Computed values

When B on Al's site next to interstitial N in wurtzite AlN [P63mc] (charge 0, spin 1/2, about Cs symmetry) is calculated with r2SCAN on HSE06 geometries, the summed spin population Σρ(Al) is 0.05 electrons, the summed spin population Σρ(B) is -0.01 electrons and the summed spin population Σρ(N) is 0.95 electrons.

When the germanium-carbon pair (Ge_Al–C_O) in alpha-Al₂O₃ (0 charge state, S = 1/2, symmetry close to C1) is calculated with DD-PBE0 on HSE06 geometries, the summed spin population Σρ(Al) is 0.08 electrons, the summed spin population Σρ(C) is 0.75 electrons, the summed spin population Σρ(Ge) is 0.01 electrons and the summed spin population Σρ(O) is 0.16 electrons.